## Zn4Cu2Sr9O14 in #12
r²SCAN results
bulk elastic modulus: 93 GPa

## Mg3V2O8 in Cmce, Rh on V's site
r²SCAN, against HSE06's band edges results
donor energy level below the bottom of the conduction band: 3.36 eV
EA − EV: 3.49 eV
deepest defect transition level, from the nearer of the VBM and CBM: 1.60 eV
defect emission peak energy: 2.58 eV
defect capture barrier Eb (classical): 2.14 eV

## LiBaSb in P63/mmc, Sb vacancy
a hydrogen-like model (on r²SCAN+rVV10's band mass) results
remark: a hydrogen-like estimate
EC − ED (HSE06): 0.01 eV

## (110) LaNi4O12As3 surface in #1
r²SCAN results
remark: may be polar
γ_surf: 0.68 J m-2

## Cu7AgP8N16 in #82
GGA-PBEsol results
calculated density: 5.51 g/cm^3
E_compound − E_competing phases: 38 meV per atom

## Tm8Pb15GeSb8O48 in #1
r²SCANh results
mean atomic volume: 14.0 Å³/atom

## Nb2SrBaO6 in #225
r²SCAN results
mean atomic volume: 13.5 Å³/atom

## SiSe in #36
HSE results
calculated direct band gap: 1.37 eV

## Sr2Ag2Sn3 in Cmcm, neutral Sn vacancy, Sn-rich
r²SCAN+rVV10 results
formation energy: 1.46 eV

## Hg2TeO5 in #33
the study of doping limits (r²SCAN, against HSE06's band edges) results
E_CBM − E_pin for n-type doping: -0.87 eV
lowest Fermi level attainable by p-type doping, referenced to the VBM: 1.45 eV
min(n-type doping limit below CBM, p-type doping limit above VBM): -0.87 eV

## Ti5In2Sb in I4/mcm
r²SCAN results
magnetic moment: 0.00 Bohr magnetons per atom

## NbLi7O6 in #146
r²SCAN results
self-trapped electron level depth: 1.93 eV
energy gain on self-trapping of an excess electron: 0.83 eV